Simulation summary

According to PBE, HgMnS2 (P-4m2) (remark: not the ground state) has a lowest Γ-point phonon frequency excluding acoustic modes (imaginary reported as negative) of 43.94 1/cm.

At the PBEsol level, α-Ti (P63/mmc) (+1.8% shear strain between [0001] and [1-100]) shows a lowest Γ-point phonon frequency excluding acoustic modes (imaginary reported as negative) of 127.6 1/cm.

At the PBE level, GeSn3 (P-4m2) ((001) in-plane biaxial strain of -1.6%) shows a lowest Γ-point phonon frequency excluding acoustic modes (imaginary reported as negative) of 41.05 1/cm.

At the PBE+D3(BJ) level, titanium disulphide (TiS2) (P-3m1) ((0001) in-plane biaxial strain of +1.5%) shows a lowest Γ-point phonon frequency excluding acoustic modes (imaginary reported as negative) of 150.2 1/cm.

At the PBE level, CdHgS2 (P3m1) shows a lowest Γ-point phonon frequency excluding acoustic modes (imaginary reported as negative) of 32.85 1/cm.

According to PET-OMat-S (machine-learned potential), Ge2SSe (R-3m) (at 0.5 GPa) has a lowest Γ-point phonon frequency excluding acoustic modes (imaginary reported as negative) of -113.9 1/cm.

At the PBEsol level, L10 PdZn (P4/mmm) (-1% uniaxial strain along [100]) shows a lowest Γ-point phonon frequency excluding acoustic modes (imaginary reported as negative) of 178.5 1/cm.

According to rigid-ion Morse (force field), GeO4Si (Cmmm) has a lowest Γ-point phonon frequency excluding acoustic modes (imaginary reported as negative) of 189.2 1/cm.